Calculated properties

Measurements on GdAl3 (P63/mmc) find a density of 4.979 g/cm³ (X-ray density). When L12 GdAl$_3$ is calculated with r2SCAN, the density is 5.12 g/cm³, the cohesive energy is 4.12 eV/atom and the states at Fermi level is 0.265 per eV per atom. We ran r²SCAN+U on Sr$_5$La$_2$V$_2$O$_{11}$ (strontium lanthanum vanadium oxide) in I4/mmm, No. 139 and found that its lead of parallel spins over the best other order is -24 meV per magnetic atom. We ran r2SCAN on Sr$_3$CaMn$_2$FeO$_{10}$ in I4mm, No. 107 and found that its computed band gap is 0.00 eV. When Zr2Ir2Sn in P4/mbm is calculated with r2SCAN, the bulk modulus is 172 GPa.